Simulation summary

Si(001)-(2×1):H, reaction Ge2H6(g) + H* → GeH3* + GeH4(g) (exchange with a surface group; the molecule's Ge atom gives one of its own H atoms to the leaving group, and takes the surface's) at a surface Si atom, 2.36 nm² surface cell by transition-state theory on ωB97M-V//r2SCAN+rVV10 with a CCSD(T) cluster correction (remark: not checked against measurements; a lower path may exist) -> log10 of the rate of crossing the barrier in s⁻¹ (from the gas at 1 Torr, per free site, 400 °C) -8.8, log10 of the rate of crossing the barrier in s⁻¹ (from the gas at 1 Torr, per free site, 600 °C) -6.1, log10 of the rate of crossing the barrier in s⁻¹ (from the gas at 1 Torr, per free site, 800 °C) -4.3, log10 of the rate of crossing the barrier in s⁻¹ (from the gas at 1 Torr, per free site, 1000 °C) -3.1, log10 of the rate constant of crossing the barrier in s⁻¹ (from the adsorbed state, 400 °C) -1.0, log10 of the rate constant of crossing the barrier in s⁻¹ (from the adsorbed state, 600 °C) 2.3
α-cristobalite SiO₂(101) with 4.9 Q3 silanols (single Si-OH) per nm², reaction O-AlMe(OiPr)* + H → O-Al(OiPr)(CH2)* + H2 (hydrogen abstraction by a radical; following O-H* + AlMe2(OiPr) → O-AlMe(OiPr)* + CH4; the grafted Al is bonded to one O and one OH of the surface), 1.63 nm² surface cell by transition-state theory on RPBE//r2SCAN+rVV10 (remark: not checked against measurements) -> log10 of the rate of crossing the barrier in s⁻¹ (from the gas at 1 Torr, per free site, 100 °C) 2.3, log10 of the rate of crossing the barrier in s⁻¹ (from the gas at 1 Torr, per free site, 200 °C) 2.8, log10 of the rate of crossing the barrier in s⁻¹ (from the gas at 1 Torr, per free site, 300 °C) 3.1, log10 of the rate of crossing the barrier in s⁻¹ (from the gas at 1 Torr, per free site, 400 °C) 3.3